| compound | space group | theory | remark | formation energy referenced to the Pm-3m phases of Mn3SnN and Ni3SnN [meV per atom] |
|---|---|---|---|---|
| tetragonal manganese nickel tin nitride (Mn5NiSn2N2) | #139 | DFT-PBEsol | doubtful: the cell and its end members may not have kept one structure | -8.402 |